- PtCu8 (space group I4/mmm): WC average DOS within approximately ±0.2 eV of the Fermi level 0.303 states/eV per atom
- PtCu3Al6 (space group P3m1): SCAN average DOS within approximately ±0.2 eV of the Fermi level 0.274 states/eV per atom